Calculated properties

- Rh2CoSn (I4/mmm): r²SCAN unscreened plasma energy of free electrons 4.64 eV, least unscreened plasma energy over polarisations 4.03 eV, lowest plasmon 17.91 eV, sunlight absorbed by an opaque piece 46 %, daylight through a 10 nm film 26 %, width of hyperbolic range 0.00 eV
- ordered LaPtSb0.5P0.5 (P3m1): r²SCAN unscreened plasma energy of free electrons 2.39 eV, least unscreened plasma energy over polarisations 1.19 eV, lowest plasmon 13.43 eV, sunlight absorbed by an opaque piece 55 %, daylight through a 10 nm film 34 %, width of hyperbolic range 0.00 eV
- AlZn6 (P4/nbm): r²SCAN unscreened plasma energy of free electrons 8.06 eV, least unscreened plasma energy over polarisations 7.73 eV, lowest plasmon 12.97 eV, plasmonic quality −ε1/ε2 at 633 nm 1.9, sunlight absorbed by an opaque piece 12 %, daylight through a 10 nm film 10 %
- Ag3SnZn (P21/m): r²SCAN unscreened plasma energy of free electrons 6.68 eV, least unscreened plasma energy over polarisations 6.13 eV, lowest plasmon 8.90 eV, plasmonic quality −ε1/ε2 at 633 nm 1.1, sunlight absorbed by an opaque piece 23 %, daylight through a 10 nm film 28 %
- BaIn5La4 (P4/mmm): r²SCAN unscreened plasma energy of free electrons 3.15 eV, least unscreened plasma energy over polarisations 2.53 eV, lowest plasmon 9.95 eV, plasmonic quality −ε1/ε2 at 633 nm 0.20, sunlight absorbed by an opaque piece 40 %, daylight through a 10 nm film 23 %
- Ca3Ga3Si (C2/m): r²SCAN unscreened plasma energy of free electrons 2.79 eV, least unscreened plasma energy over polarisations 1.60 eV, lowest plasmon 12.82 eV, sunlight absorbed by an opaque piece 46 %, daylight through a 10 nm film 28 %, width of hyperbolic range 0.00 eV
- Cu4S3Tl (P4/mmm): r²SCAN unscreened plasma energy of free electrons 2.22 eV, least unscreened plasma energy over polarisations 1.24 eV, lowest plasmon 0.89 eV, width of clear window above plasmon 0.38 eV, sunlight absorbed by an opaque piece 70 %, daylight through a 10 nm film 53 %
- ZnZr7 (P4/mmm): r²SCAN unscreened plasma energy of free electrons 3.28 eV, least unscreened plasma energy over polarisations 2.96 eV, lowest plasmon 16.37 eV, plasmonic quality −ε1/ε2 at 633 nm 0.41, sunlight absorbed by an opaque piece 35 %, daylight through a 10 nm film 22 %
- BaGeIn3 (I4mm): r²SCAN unscreened plasma energy of free electrons 4.06 eV, least unscreened plasma energy over polarisations 1.85 eV, lowest plasmon 10.94 eV, plasmonic quality −ε1/ε2 at 633 nm 0.08, sunlight absorbed by an opaque piece 37 %, daylight through a 10 nm film 16 %
- ScHfGe4 (Amm2): r²SCAN unscreened plasma energy of free electrons 4.42 eV, least unscreened plasma energy over polarisations 2.91 eV, lowest plasmon 17.74 eV, plasmonic quality −ε1/ε2 at 633 nm 0.09, sunlight absorbed by an opaque piece 40 %, daylight through a 10 nm film 21 %
- Ge2Mg3PtY3 (P-62m): r²SCAN unscreened plasma energy of free electrons 2.37 eV, least unscreened plasma energy over polarisations 1.75 eV, lowest plasmon 14.24 eV, sunlight absorbed by an opaque piece 50 %, daylight through a 10 nm film 29 %, width of hyperbolic range 0.00 eV
- AgAu3Ge4La2 (P-4m2): r²SCAN unscreened plasma energy of free electrons 4.18 eV, least unscreened plasma energy over polarisations 3.29 eV, lowest plasmon 12.87 eV, sunlight absorbed by an opaque piece 42 %, daylight through a 10 nm film 22 %, width of hyperbolic range 0.00 eV